We ran r²SCAN on r²SCAN+rVV10 geometries on a free-standing (001) film of 6 cation layers cut from monoclinic (P21/c) ZrO2 (2×1 cell, bare, doped with 1 Ce for Zr per 54 Å² cell, dopants in the middle layers) (remark: not checked against measurements) and found that its solution energy per Ce from fluorite-type (C1) CeO2, precipitating monoclinic ZrO2 is 0.539 eV per Ce and its magnitude of the doping-induced change in the vacuum-level step is 0.08 eV.
When a free-standing (100) film of 6 cation layers cut from polar orthorhombic (Pca21) HfO2 (polar axis c, 1×2 cell, bare, doped with 1 Ce for Hf per 51 Å² cell, dopants in the outermost cation layer) is calculated with r²SCAN+rVV10 (remark: not checked against measurements; includes a lasting rearrangement of the host), the solution energy per Ce from fluorite-type (C1) CeO2, precipitating monoclinic HfO2 is -0.329 eV per Ce and the Δ(E_vac,near − E_vac,far) on doping (faces near to and far from the dopants) is -0.39 eV.
When an isolated slab with 6 metal-atom layers built from bulk P21/c Hf0.5Zr0.5O2 in the (001) orientation (Hf and Zr in alternate planes, 2×1 cell, bare, doped with 1 Ce for Hf per 53 Å² cell, dopants in the middle layers) is calculated with r²SCAN+rVV10 (remark: not checked against measurements), the solution energy per Ce from fluorite-type (C1) CeO2, precipitating monoclinic HfO2 is 0.616 eV per Ce.